Computed values

Si₃N₄ (P6₃/m) (β-Si3N4-type structure, in hydrostatic tension) was studied in r²SCAN, where its hydrostatic tensile stress (at 12% mean linear strain) equals 43.4 GPa, its hydrostatic tensile stress (at 13% mean linear strain) equals 43.9 GPa and its hydrostatic tensile stress (at 13.5% mean linear strain) equals 43.7 GPa.

AlN (P6₃mc) (wurtzite structure, in hydrostatic tension) was studied in r²SCAN, where its hydrostatic tensile stress (at 0.8% mean linear strain) equals 4.82 GPa, its hydrostatic tensile stress (at 2% mean linear strain) equals 11.2 GPa, its hydrostatic tensile stress (at 4% mean linear strain) equals 19.8 GPa, its hydrostatic tensile stress (at 6% mean linear strain) equals 26.3 GPa, its hydrostatic tensile stress (at 8% mean linear strain) equals 31.1 GPa and its hydrostatic tensile stress (at 10% mean linear strain) equals 34.5 GPa.

Within PBEsol, LiTaO₃ (R3c) (LiNbO3-type structure, in hydrostatic tension) is found to have a hydrostatic tensile stress (at 0.8% mean linear strain) of 2.89 GPa, a hydrostatic tensile stress (at 2% mean linear strain) of 6.35 GPa, a hydrostatic tensile stress (at 4% mean linear strain) of 9.32 GPa, a hydrostatic tensile stress (at 5% mean linear strain) of 9.55 GPa, a hydrostatic tensile stress (at 6% mean linear strain) of 9.37 GPa and a hydrostatic tensile stress (at 7% mean linear strain) of 9.04 GPa.

Within RPBE, TiN (Fm3̄m) (in hydrostatic tension) (remark: past the first instability in r2SCAN) is found to have a hydrostatic tensile stress (at 18% mean linear strain) of 43.9 GPa and a hydrostatic tensile stress (at 20% mean linear strain) of 43.2 GPa.

Within RPBE, Ge (Fd3̄m) (in hydrostatic tension) is found to have a hydrostatic tensile stress (at 12% mean linear strain) of 8.10 GPa, a hydrostatic tensile stress (at 14% mean linear strain) of 8.25 GPa, a hydrostatic tensile stress (at 16% mean linear strain) of 8.27 GPa, a hydrostatic tensile stress (at 18% mean linear strain) of 8.18 GPa and a hydrostatic tensile stress (at 20% mean linear strain) of 8.04 GPa.

Within r²SCAN, Ir (Fm3̄m) (in hydrostatic tension) (remark: past the first instability in r2SCAN) is found to have a hydrostatic tensile stress (at 8% mean linear strain) of 47.9 GPa, a hydrostatic tensile stress (at 10% mean linear strain) of 51.2 GPa, a hydrostatic tensile stress (at 12% mean linear strain) of 52.7 GPa, a hydrostatic tensile stress (at 14% mean linear strain) of 52.7 GPa, a hydrostatic tensile stress (at 16% mean linear strain) of 51.7 GPa and a hydrostatic tensile stress (at 18% mean linear strain) of 50.0 GPa.

Within r²SCAN, CoSi₂ (Fm3̄m) (fluorite-type structure, in hydrostatic tension) is found to have a hydrostatic tensile stress (at 0.8% mean linear strain) of 4.48 GPa, a hydrostatic tensile stress (at 2% mean linear strain) of 10.3 GPa, a hydrostatic tensile stress (at 4% mean linear strain) of 17.8 GPa, a hydrostatic tensile stress (at 6% mean linear strain) of 22.9 GPa, a hydrostatic tensile stress (at 8% mean linear strain) of 25.8 GPa and a hydrostatic tensile stress (at 10% mean linear strain) of 27.6 GPa.

Within PBEsol, LiNbO₃ (R3c) (LiNbO3-type structure, in hydrostatic tension) (remark: past the first instability in r2SCAN) is found to have a hydrostatic tensile stress (at 5% mean linear strain) of 8.68 GPa, a hydrostatic tensile stress (at 6% mean linear strain) of 8.52 GPa and a hydrostatic tensile stress (at 8% mean linear strain) of 7.90 GPa.

Rh (Fm-3m) (in hydrostatic tension) was studied in r²SCAN (remark: run without spin, though a magnetic state lies lower at the highest stress), where its hydrostatic tensile stress (at 0.8% mean linear strain) equals 6.29 GPa, its hydrostatic tensile stress (at 2% mean linear strain) equals 14.3 GPa, its hydrostatic tensile stress (at 4% mean linear strain) equals 24.3 GPa, its hydrostatic tensile stress (at 6% mean linear strain) equals 31.0 GPa and its hydrostatic tensile stress (at 8% mean linear strain) equals 35.3 GPa.

Ru (P6₃/mmc) (in hydrostatic tension) was studied in RPBE (remark: past the first instability in r2SCAN), where its hydrostatic tensile stress (at 10% mean linear strain) equals 40.9 GPa, its hydrostatic tensile stress (at 12% mean linear strain) equals 42.2 GPa, its hydrostatic tensile stress (at 14% mean linear strain) equals 42.4 GPa, its hydrostatic tensile stress (at 16% mean linear strain) equals 41.8 GPa and its hydrostatic tensile stress (at 18% mean linear strain) equals 40.5 GPa.

Within RPBE, WSi₂ (I4/mmm) (C11b structure, in hydrostatic tension) (remark: past the first instability in r2SCAN) is found to have a hydrostatic tensile stress (at 10% mean linear strain) of 31.1 GPa, a hydrostatic tensile stress (at 12% mean linear strain) of 32.0 GPa, a hydrostatic tensile stress (at 13% mean linear strain) of 32.0 GPa and a hydrostatic tensile stress (at 14% mean linear strain) of 12.2 GPa.

Al2O3 (R-3c) (corundum-type structure, in hydrostatic tension) was studied in PBEsol, where its hydrostatic tensile stress (at 0.8% mean linear strain) equals 5.52 GPa, its hydrostatic tensile stress (at 2% mean linear strain) equals 12.8 GPa, its hydrostatic tensile stress (at 4% mean linear strain) equals 22.5 GPa, its hydrostatic tensile stress (at 6% mean linear strain) equals 29.7 GPa and its hydrostatic tensile stress (at 8% mean linear strain) equals 35.0 GPa.